HSE06+D3(BJ)-ATM run on Y2InN3 (space group P-3m1, trigonal), at 10 GPa finished: calculated smallest direct gap = 3.025 eV
PET-OMAD-S (machine-learned potential) run on InAlAsSb (space group R3m, rhombohedral), -1.2% biaxial strain in the (0001) plane (remark: without LO-TO splitting) finished: highest zone-center phonon frequency = 343 cm-1
PBEsol run on Ba2HfZrN4 (space group P4mm, tetragonal) finished: hole mass (harmonic mean over directions) = 0.446 m_e
PBE run on Ta3Si3C5 (space group Cm, monoclinic) (remark: doubtful: it includes the strain energy of another functional's geometry) finished: formation energy = 0.1 eV/atom